With PBE0, we obtain for LaNaTe2 (space group No. 160) a computed band gap of 2.7 eV. With TASK, we obtain for GaLaSe2 (space group No. 4) a computed band gap of 1.3 eV.